Simulation summary

PBEsol on rescaled r²SCAN geometries gives interstitial H paired with Al substituting for Cu in Cu (Fm-3m) (108-site supercell, 2.03 Å apart, sharing 4 host neighbours, H beside 5 Cu) (remark: not checked against measurements) a binding energy (positive if they attract) of -0.196 eV.